compound & system & theory & remark & electric quadrupole coupling constant C_Q of the O-17 nucleus [MHz] \\
\hline
amorphous phase of In-Ga-Zn-O with 3:2:1 cation stoichiometry & O atom (bonded to 3 In and 1 Ga at 1.87 to 2.37 Å), defect-free, quenched sample 6 & r2SCAN with semicore states & such values missed their lab check; a learned potential made the glass & 3.00 \\